{"compound": "NbWAl", "space_group": "I4mm", "method": "r2SCAN+SOC", "volume [Å³ per atom]": 16}
{"compound": "hexagonal Sn2PbSi", "space_group": "P-6m2", "method": "PBEsol", "volume [Å³ per atom]": 32}